We ran r2SCAN shifted to the HSE06 gap + SOC on Ga2PbCl2F6 (space group P-3m1, #164) and found that its refractive index in the long-wavelength limit is 1.57, its optical dielectric constant is 2.45, its n(589 nm) is 1.58, its long-wavelength birefringence is 0.058, its birefringence at 589 nm is 0.061 and its Abbe number (ν_d) is 43.
We ran r2SCAN shifted to the HSE06 gap on AlErTeO6 (space group P-31c, #163) and found that its refractive index in the long-wavelength limit is 1.83, its optical dielectric constant is 3.34, its n(589 nm) is 1.85, its long-wavelength birefringence is 0.038, its birefringence at 589 nm is 0.040 and its Abbe number (ν_d) is 55.
We ran r2SCAN+U shifted to the HSE06 gap on SnMnRb2O4 (space group I-4, #82) and found that its refractive index in the long-wavelength limit is 1.79, its optical dielectric constant is 3.19, its n(589 nm) is 1.86, its long-wavelength birefringence is 0.029, its birefringence at 589 nm is 0.014 and its direct optical absorption onset E_onset at 1 μm⁻¹ is 2.41 eV.
When CuSe2O5 (space group Pbcn, #60) is calculated with r2SCAN shifted to the HSE06 gap, the refractive index in the long-wavelength limit is 2.02, the optical dielectric constant is 4.07, the n(589 nm) is 2.09, the long-wavelength birefringence is 0.065, the birefringence at 589 nm is 0.069 and the Abbe number (ν_d) is 17.
We ran r2SCAN+rVV10 shifted to the HSE06 gap on Cd2TeS (space group P3m1, #156) and found that its refractive index in the long-wavelength limit is 2.53, its optical dielectric constant is 6.42, its n(589 nm) is 2.66, its long-wavelength birefringence is 0.030, its birefringence at 589 nm is 0.147 and its direct optical absorption onset E_onset at 1 μm⁻¹ is 0.97 eV.
We ran r2SCAN+rVV10 shifted to the HSE06 gap on C24H20Cd2Cl2N12O2 (space group P-1, #2) and found that its refractive index in the long-wavelength limit is 1.85, its optical dielectric constant is 3.41, its n(589 nm) is 1.94, its long-wavelength birefringence is 0.439, its birefringence at 589 nm is 0.506 and its Abbe number (ν_d) is 9.7.
When VAlAc2O6 (space group C2/m, #12) is calculated with r2SCAN+U shifted to the HSE06 gap, the refractive index in the long-wavelength limit is 2.05, the optical dielectric constant is 4.22, the n(589 nm) is 2.09, the long-wavelength birefringence is 0.055, the birefringence at 589 nm is 0.062 and the direct optical absorption onset E_onset at 1 μm⁻¹ is 4.67 eV.
When ZnEu2O2BrCl (space group I4mm, #107) is calculated with r2SCAN shifted to the HSE06 gap, the refractive index in the long-wavelength limit is 2.03, the optical dielectric constant is 4.12, the n(589 nm) is 2.13, the long-wavelength birefringence is 0.070, the birefringence at 589 nm is 0.134 and the direct optical absorption onset E_onset at 1 μm⁻¹ is 2.50 eV.
We ran r2SCAN shifted to the HSE06 gap on Rb3B6O10Br (space group R3m) and found that its refractive index in the long-wavelength limit is 1.61, its optical dielectric constant is 2.58, its n(589 nm) is 1.62, its long-wavelength birefringence is 0.037, its birefringence at 589 nm is 0.039 and its Abbe number (ν_d) is 65.
When Tc3Se4I (space group P21/c, #14) is calculated with r2SCAN+rVV10 shifted to the HSE06 gap, the refractive index in the long-wavelength limit is 3.36, the optical dielectric constant is 11.3, the n(589 nm) is 4.04, the long-wavelength birefringence is 0.205, the birefringence at 589 nm is 0.514 and the direct optical absorption onset E_onset at 1 μm⁻¹ is 1.47 eV.
We ran r2SCAN shifted to the HSE06 gap on W4LuNa5O16 (space group I41/a, #88) and found that its refractive index in the long-wavelength limit is 1.85, its optical dielectric constant is 3.42, its n(589 nm) is 1.88, its long-wavelength birefringence is 0.003, its birefringence at 589 nm is 0.004 and its Abbe number (ν_d) is 38.
When NaRb5As2 (space group P63/mmc, #194) is calculated with r2SCAN+rVV10 shifted to the HSE06 gap, the refractive index in the long-wavelength limit is 2.67, the optical dielectric constant is 7.10, the n(589 nm) is 2.47, the long-wavelength birefringence is 0.264, the birefringence at 589 nm is 0.137 and the direct optical absorption onset E_onset at 1 μm⁻¹ is 0.70 eV.
When BaPd3F9 (space group C2221) is calculated with r2SCAN shifted to the HSE06 gap, the refractive index in the long-wavelength limit is 2.22, the optical dielectric constant is 4.95, the n(589 nm) is 2.12, the long-wavelength birefringence is 0.477, the birefringence at 589 nm is 0.308 and the direct optical absorption onset E_onset at 1 μm⁻¹ is 1.13 eV.
When TaAgBaS4 (space group P21/m, #11) is calculated with r2SCAN+rVV10 shifted to the HSE06 gap, the refractive index in the long-wavelength limit is 2.43, the optical dielectric constant is 5.89, the n(589 nm) is 2.60, the long-wavelength birefringence is 0.125, the birefringence at 589 nm is 0.157 and the Abbe number (ν_d) is 9.6.
When ZrLiKCl6 (space group P-31c, #163) is calculated with r2SCAN+rVV10 shifted to the HSE06 gap, the refractive index in the long-wavelength limit is 1.74, the optical dielectric constant is 3.02, the n(589 nm) is 1.77, the long-wavelength birefringence is 0.005, the birefringence at 589 nm is 0.006 and the Abbe number (ν_d) is 28.
We ran r2SCAN shifted to the HSE06 gap on NaGeO(PO4) (space group C2/c) and found that its refractive index in the long-wavelength limit is 1.70, its optical dielectric constant is 2.89, its n(589 nm) is 1.71, its long-wavelength birefringence is 0.032, its birefringence at 589 nm is 0.032 and its Abbe number (ν_d) is 68.
When SnTl6Cl8 (space group R-3, #148) is calculated with r2SCAN+rVV10 shifted to the HSE06 gap, the refractive index in the long-wavelength limit is 2.13, the optical dielectric constant is 4.52, the n(589 nm) is 2.23, the long-wavelength birefringence is 0.011, the birefringence at 589 nm is 0.017 and the Abbe number (ν_d) is 15.
When Hf3Cu2Tl2Se8 (space group C2/m, #12) is calculated with r2SCAN+rVV10 shifted to the HSE06 gap, the refractive index in the long-wavelength limit is 3.09, the optical dielectric constant is 9.53, the n(589 nm) is 3.59, the long-wavelength birefringence is 0.280, the birefringence at 589 nm is 0.540 and the direct optical absorption onset E_onset at 1 μm⁻¹ is 1.43 eV.
When GaLaO3 (space group P4/mbm, #127) is calculated with r2SCAN shifted to the HSE06 gap, the refractive index in the long-wavelength limit is 2.08, the optical dielectric constant is 4.34, the n(589 nm) is 2.12, the long-wavelength birefringence is 0.036, the birefringence at 589 nm is 0.038 and the Abbe number (ν_d) is 39.
When Ga3SmK3B12S12I (space group P6322, #182) is calculated with r2SCAN shifted to the HSE06 gap, the refractive index in the long-wavelength limit is 2.08, the optical dielectric constant is 4.31, the n(589 nm) is 2.15, the long-wavelength birefringence is 0.027, the birefringence at 589 nm is 0.034 and the Abbe number (ν_d) is 21.
When C12H12Cl2N2Pt (space group C2/c, #15) is calculated with r2SCAN+rVV10 shifted to the HSE06 gap, the refractive index in the long-wavelength limit is 1.95, the optical dielectric constant is 3.82, the n(589 nm) is 2.05, the long-wavelength birefringence is 0.534, the birefringence at 589 nm is 0.654 and the Abbe number (ν_d) is 11.
When Mn4MgCu3O12 (space group Im-3, #204) is calculated with r2SCAN+U shifted to the HSE06 gap, the refractive index in the long-wavelength limit is 2.77, the optical dielectric constant is 7.67, the n(589 nm) is 3.19, the direct optical absorption onset E_onset at 1 μm⁻¹ is 2.18 eV, the calculated absorption onset relative to the band gap is 0.82 eV and the direct optical absorption onset E_onset at 10 μm⁻¹ is 2.75 eV.
When FeMgTlCl5 (space group C2/c, #15) is calculated with r2SCAN+U+rVV10 shifted to the HSE06 gap, the refractive index in the long-wavelength limit is 1.82, the optical dielectric constant is 3.32, the n(589 nm) is 1.86, the long-wavelength birefringence is 0.039, the birefringence at 589 nm is 0.042 and the Abbe number (ν_d) is 32.
When HoNa2IO6 (space group P21/c, #14) is calculated with r2SCAN shifted to the HSE06 gap, the refractive index in the long-wavelength limit is 1.79, the optical dielectric constant is 3.22, the n(589 nm) is 1.82, the long-wavelength birefringence is 0.002, the birefringence at 589 nm is 0.002 and the Abbe number (ν_d) is 45.